K2O4Zn3 [C2/c] | r2SCAN shifted to the HSE06 gap | absorption threshold for vertical transitions at α = 1 μm⁻¹: 3.14 eV | calculated energy difference ΔE (absorption onset minus band gap): 0.02 eV | absorption threshold for vertical transitions at α = 10 μm⁻¹: 4.22 eV | absorption coefficient at 589 nm from direct transitions: 0.00 per μm | theoretical maximum power conversion efficiency of a 0.5 μm thick solar cell from direct absorption: 3.1 %
C3GeTi4 [P63/mmc] | DFT-HSE06 | calculated E_gap: 0.00 eV
O7Si2YbZr [C2] | r2SCAN shifted to the HSE06 gap | refractive index in the long-wavelength limit: 1.99 | electronic contribution to the dielectric constant: 3.98 | refractive index at 589 nm: 2.81 | Δn (long-wavelength limit): 0.305 | birefringence at 589 nm: 1.386 | absorption threshold for vertical transitions at α = 1 μm⁻¹: 2.05 eV
Mn6RuIr [P4/m] | DFT-r2SCAN | absorption cross section per unit volume of a small sphere in water from 400 to 700 nm: 10 μm²/μm³ | absorption cross section per unit volume of a small sphere in water from 700 to 1350 nm: 4.3 μm²/μm³
CuOScTe [P4/nmm] | DFT-r2SCAN | mean atoms-in-molecules (AIM) basin volume for Cu: 13.4 Å3 | mean atoms-in-molecules (AIM) basin volume for Sc: 10.0 Å3 | mean atoms-in-molecules (AIM) basin volume for O: 12.3 Å3 | mean atoms-in-molecules (AIM) basin volume for Te: 31.5 Å3
CrHf2Zn [P4/mmm] | DFT-r2SCAN | volume magnetization μ0M: 0.25 T | spin polarisation at the Fermi level: -45 %
BiO11Sr2V3 [P-1] | DFT-r2SCAN | elastic stiffness constant C45: -1.4 GPa | elastic stiffness constant C46: -3.0 GPa | elastic stiffness constant C56: -0.7 GPa
Al6PdSr [P4/mmm] | DFT-r2SCAN | mean atoms-in-molecules (AIM) basin volume for Sr: 19.3 Å3 | mean atoms-in-molecules (AIM) basin volume for Pd: 33.9 Å3 | mean atoms-in-molecules (AIM) basin volume for Al: 17.8 Å3